First-principles data

Zr2Ga [I4/mcm], (100) surface, ending in half a plane of Ga over Zr / r²SCAN / work function Φ: 3.96 eV
ordered Zr0.25Ti0.75N [Pm-3m, No. 221], (110) facet, a half layer of Ti2N2 termination above ZrTiN2 / r²SCAN / work function Φ: 2.87 eV
ReAl6 [Cmcm, No. 63], (111) facet, Al termination above Al and 2 Al / r²SCAN / work function Φ: 4.33 eV
Dy5Tl3 [P63/mcm, No. 193], (0001) facet, Dy3Tl3 termination above 2 Dy / r²SCAN / work function Φ: 3.76 eV
YRh5 [P6/mmm, No. 191], (10-11) facet, YRh2 termination above Rh / r²SCAN / work function Φ: 4.18 eV
Y3Mg3PdGa2 [P-62m, No. 189], (10-10) facet, a half layer of Mg termination above Ga / r²SCAN / work function Φ: 3.78 eV
Hf3P2 [Pnma, No. 62], (013) facet, P termination above P and 2 Hf / r²SCAN / work function Φ: 3.69 eV
L21 Cu2ZrIn, (111) facet, In termination above Cu / r²SCAN / work function Φ: 4.42 eV
HfFeSi [Pnma, No. 62], (100) facet, Hf termination above a half layer of Hf and Fe / r²SCAN / work function Φ: 3.41 eV
Zr8C5N3 [R-3m, No. 166], (10-11) facet, a half layer of Zr termination above C3N / r²SCAN / work function Φ: 3.08 eV
Fe3CoAl4 [P4/mmm, No. 123], (001) facet, Fe termination above Al, Fe, Al and Co / r²SCAN / work function Φ: 4.30 eV
V5Ge3 [I4/mcm, No. 140], (100) facet, V termination above Ge / r²SCAN / work function Φ: 3.54 eV
antiperovskite Sr3SnO [Pm-3m], (110) surface, ending in half a plane of Sr over SrSnO / r²SCAN+rVV10 / work function Φ: 1.84 eV
BaCu9Ge4 [I4/mcm, No. 140], (101) facet, Ba termination above Cu2Ge / r²SCAN / work function Φ: 2.99 eV
V6Ni16Si7 G-phase, (110) facet, 2 Ni termination above 2 V, 2 Ni and 4 Si / r²SCAN / work function Φ: 4.62 eV
Ti2GaN [P63/mmc], (0001) surface, ending in Ti over N / r²SCAN / work function Φ: 4.77 eV
NdRhSi3 [I4mm], (101) surface, ending in Si over Si and Rh / r²SCAN / work function Φ: 4.85 eV
alpha-WB [I41/amd], (103) surface, ending in W over W and B / r²SCAN / work function Φ: 4.67 eV
CaCuRhO4 [Imma, No. 74], (011) facet, a half layer of O termination above 2 O / r²SCAN / work function Φ: 5.11 eV
TiNb5C4 [C2/m, No. 12], (001) facet, Nb termination above C and Nb / r²SCAN / work function Φ: 3.90 eV
Y4RhAl [F-43m, No. 216], (111) facet, 3 Y termination above RhAl3 / r²SCAN / work function Φ: 3.33 eV
PdP3 [Im-3, No. 204], (110) facet, P termination above 2 P / r²SCAN / work function Φ: 4.96 eV
Ba2InIrO6 [Fm-3m, No. 225], (100) facet, O termination above 2 Ba / r²SCAN / work function Φ: 2.41 eV
monoclinic Pt3Si, (001) facet, 2 Pt termination above Pt / r²SCAN / work function Φ: 5.14 eV
YAg2Si2 [I4/mmm, No. 139], (101) facet, Ag termination above Si / r²SCAN / work function Φ: 4.55 eV
Mn4Al13Si4 [F-43m], (100) surface, ending in half a plane of Al over 2 Si, 2 Mn and Al / r²SCAN / work function Φ: 4.60 eV
V8GaC4 [C2/m], (010) surface, ending in V8GaC4 over V8GaC4 / r²SCAN / work function Φ: 3.72 eV
BaFe2IrO6(O2) [P-1, No. 2], (001) facet, O termination above Ba / r²SCAN / work function Φ: 3.16 eV
Sc2Pt2In [P4/mbm, No. 127], (110) facet, Sc termination above Pt / r²SCAN / work function Φ: 3.38 eV
PdPb2 [I4/mcm, No. 140], (211) facet, Pd termination above Pb / r²SCAN / work function Φ: 4.01 eV
SmMnSi2 [Cmcm, No. 63], (010) facet, Si termination above Sm / r²SCAN / work function Φ: 4.77 eV
theta-TaN [P-6m2], (0001) surface, ending in half a plane of N over Ta / r²SCAN / work function Φ: 5.64 eV [measured: TaN (phase not stated): work function 4.3 eV (film, approximate, gate metal)]